diamond cubic elemental silicon, C interstitial defect, charge +1, spin 1/2, about C2v symmetry, nucleus: Si with 1 C at 1.85 Å and 3 Si at 2.34 to 2.45 Å, 1.85 Å from the atom with the most spin, mean of 2 alike by HSE (remark: the isotropic part lacks core polarization) → principal ²⁹Si hyperfine value (smallest in size) 31.3 MHz, principal ²⁹Si hyperfine value (middle in size) 31.8 MHz, principal ²⁹Si hyperfine value (largest in size) 32.8 MHz
α-quartz silicon(IV) oxide (P3_221, #154), substitutional Y on the Si site, charge 0, spin 1/2, about C1 symmetry, nucleus: Si with 4 O at 1.60 to 1.61 Å, 3.53 Å from the atom with the most spin by HSE (remark: the isotropic part lacks core polarization) → principal ²⁹Si hyperfine value (smallest in size) 0.86 MHz, principal ²⁹Si hyperfine value (middle in size) 2.06 MHz, principal ²⁹Si hyperfine value (largest in size) 2.17 MHz
4H-carborundum (P6_3mc, #186), substitutional Ni on the Si site, 4H polytype, charge -1, spin 3/2, on the hexagonal site of Si, about C3v symmetry, nucleus: Si with 4 C at 1.85 to 1.90 Å, 3.08 Å from the atom with the most spin, mean of 3 alike by HSE (remark: the isotropic part lacks core polarization) → principal ²⁹Si hyperfine value (smallest in size) -0.17 MHz, principal ²⁹Si hyperfine value (middle in size) 0.46 MHz, principal ²⁹Si hyperfine value (largest in size) -1.43 MHz